DFT results

Formula  Space group  System  expt.  Theory  Remark  Net moment [μB/atom]
Sn5Mn6YGe  P-6m2, hexagonal  -  -  GGA-PBEsol  -  1.0
RhTiCl6  C2, monoclinic  two-dimensional (2D) nanosheet, 2L  -  DFT-LDA  -  0.1
NiPdCoFe3  Amm2, orthorhombic  (010)-oriented surface, film 7.1 angstroms in thickness  -  DFT-LDA  -  1.8
L10 iron palladium  -  (110)-oriented surface, film 7.6 angstroms in thickness  -  BLYP  -  1.6
MnPSe3 (manganese selenophosphate)  R-3, rhombohedral  -  -  r2SCAN+rVV10  not the ground state  1.0
L10 NiFe  P4/mmm  -  Fe0.5Ni0.5 (alloy, Fm-3m): saturation moment per atom = 1.56 μB (single crystal, 300 K, disordered, volume magnetization)  GGA-PBE  -  1.6
L12 Ni3Mn  Pm-3m  -  saturation moment per atom = 1.015 μB (ordered, annealed 3 weeks at 470 C, extrapolated to infinite field and 0 K, specific magnetization)  revPBE  -  1.1
AlCoFe2  P4/mmm, tetragonal  (110)-oriented surface, film 3.8 angstroms in thickness  -  GGA-PBE  -  1.6
CoFe  Imma  (001) surface, 15.9 Å film  -  GGA-PBEsol  -  2.2
CuNi2Co2  R-3m, rhombohedral  -  -  r2SCAN+rVV10  -  1.0
V2TiHfO8  C222, orthorhombic  -  -  GGA-PBEsol  -  0.2
brucite-type H2MnO2  -  two-dimensional (2D) nanosheet, 3L  -  rev-vdW-DF2  not the ground state  1.0